hydroxylated monoclinic HfO2(-111) surface (2.3 terminal OH/nm², 2.3 bridging OH/nm²), surface Hf atom (bonded to 6 O, and to Cl of the adsorbate; 1.5 Å below the adsorbate-free surface's top heavy atom; one of 2 alike) beside reacted WCl6 (split into Cl5W (on Hf and O) and Cl (on Hf)), adsorbate coverage of 0.76 per nm²; r2SCAN ΔSCF on r2SCAN+rVV10 geometries (remark: its lab check passed, but had no case like this; its calibration, in a metal, may not carry over; other products may be lower; less sure for a transition metal in a compound); Hf 4f7/2 binding energy (referenced to the vacuum level of the adsorbate-free surface, calibrated to one measured line): 21.39 eV